formula  symmetry  functional  unit cell dimension a [Å]  lattice constant b [Å]  c-axis length [Å]  β [deg]
Nb2K3AsSe11  Cc  vdW-DF-cx  14.822  12.864  9.837  99.72